Computed values

With HSE06 at r2SCAN's lattice, we obtain for O_i in α-GaN (charge -2, C3v symmetry, local vibrational mode: the 2nd highest of 3 found about its light atoms, in a phonon gap) (remark: its lab check passed, but had no case like this) a harmonic vibrational frequency of 435 cm^-1.

With HSE06 ΔSCF on r2SCAN+rVV10 geometries, we obtain for a C atom (in C4H10AlO3; bonded to 3 H and C) of the adsorbed product of the step O-AlEt2* + O3 → O-AlEt(CH2CH2-OOOH)* (earlier: AlEt3 monomer binds at O-H and loses Et as C2H6) on surface-hydroxylated (0001) α-Al2O3 (areal density of bridging OH = 15.3 nm⁻²) (adsorbed at a surface density of 0.73 × 10¹⁴ per cm²) (remark: not checked against measurements; the product may have lower forms) a shift in carbon 1s binding energy from that of carbon bonded to 3 H and one C in the gas-phase AlEt3 monomer of -1.78 eV.

With r2SCAN, we obtain for a Zn atom (bonded to 4 O; 3.36 Å from the defect) at interstitial H (charge +1; as a hydroxyl; nearest metals Ga at 2.4 Å, Ga at 2.4 Å, Ga at 2.8 Å, Ga at 3.0 Å and Ga at 3.1 Å) in amorphous Ga-Zn oxide (Ga:Zn = 5:1) (remark: such values missed their lab check; a learned potential made the glass) a zinc-67 quadrupolar coupling C_Q of -16.5 MHz and an asymmetry η_Q of the quadrupole coupling tensor of 0.74.

With r2SCAN molecular dynamics, we obtain for the recoil ejection of Cl from the surface of reconstructed bare monoclinic HfO2(001) with O then replaced by 2 Cl at 2.8 per nm² (Cl atom 2.26 Å below the topmost atom, with 3 Cl-Hf bonds to the surface, 7.568 eV recoil along the outward surface normal, 1.06 nm² cell, 0 K, single trajectory) an upward displacement of the Cl atom at 73.26 fs of 3.55 angstrom, an upward displacement of the Cl atom at 89.57 fs of 4.07 angstrom and an upward displacement of the Cl atom at 104.3 fs of 4.51 angstrom.